r2SCAN ΔSCF on r2SCAN+rVV10 geometries run on hydroxylated monoclinic ZrO2(-111), with 4.5 bridging OH per nm², surface Zr atom (bonded to 6 O, and to N of the adsorbate; 1.5 Å below the adsorbate-free surface's top heavy atom) beside the adsorbed product of the step O-Zr(C5H5)(NMe2)2* + O3 → O-Zr(C5H5)(NMe2)(NMeCH2-OOOH)* (earlier: ZrCp(NMe2)3 binds at O-H and loses NMe2 as HNMe2), coverage 0.75 per nm² (remark: its lab check passed, but had no case like this; its calibration, in a metal, may not carry over; the product may have lower forms; less sure for a transition metal in a compound) finished: Zr 3d5/2 core ionization energy (relative to the vacuum level of the surface with no adsorbate, calibrated using one experimental peak) = 185.87 eV
r2SCAN ΔSCF on r2SCAN+rVV10 geometries run on amorphous Al2O3 bearing 7.2 OH groups per square nanometer, Zr atom (in C12H33N4Zr; bonded to 4 N, and to O of the surface) of reacted Zr(NEtMe)4 (turned into C12H33N4Zr (with H from the slab, on O)), at a coverage of 0.45/nm² (remark: its lab check passed, but had no case like this; one small patch, and a learned potential made the glass; the surface is metastable, as it has a lower form; its calibration, in a metal, may not carry over; other products may be lower; less sure for a transition metal in a compound) finished: Zr 3d5/2 core ionization energy (relative to the vacuum level of the surface with no adsorbate, calibrated using one experimental peak) = 185.76 eV
r2SCAN ΔSCF on r2SCAN+rVV10 geometries run on hydroxylated wurtzite ZnO(0001), with 5.6 bridging OH per nm², Zr atom (in C9H17N2Zr; bonded to 2 N and 5 C, and to 2 O of the surface) of the adsorbed product of the step O-H* + ZrCp(NMe2)3 → O-Zr(C5H5)(NMe2)2* + HNMe2, coverage 0.92 per nm² (remark: its lab check passed, but had no case like this; the slab has an unscreened polarization field; the slab's own field lowers the top's lines by roughly 0.2 eV against the substrate's; its calibration, in a metal, may not carry over; the product may have lower forms; less sure for a transition metal in a compound) finished: Zr 3d5/2 core ionization energy (relative to the vacuum level of the surface with no adsorbate, calibrated using one experimental peak) = 183.86 eV
HSE06 ΔSCF on r2SCAN+rVV10 geometries run on Si0.5Ge0.5(100), with OH on each dimer's Si and H on its Ge, on alternate sides of the row, Zr atom (in C11H24N3Zr; bonded to 3 N and 5 C, and to O of the surface) of reacted ZrCp(NMe2)3 (turned into C11H24N3Zr (with H from the slab, on O)), coverage 0.82 per nm² (remark: its lab check passed, but had no case like this; one random arrangement of the alloy; its calibration, in a metal, may not carry over; other products may be lower; less sure, as electrons probably drifted into a level that the hole pulls down; less sure for a transition metal in a compound) finished: Zr 3d5/2 core ionization energy (relative to the vacuum level of the surface with no adsorbate, calibrated using one experimental peak) = 185.14 eV